Simulation summary

[HSE06] Sc3InAl2N6 (scandium indium aluminum nitride) (Amm2), +2.4% uniaxial strain parallel to [010]: longest N–neighbour distance in the first coordination sphere = 2.335 Å, average strain perpendicular to the loading direction = -0.583 %
[r2SCAN] La2Zr2SiO9 (C2/m): formation energy = -3.65 eV/atom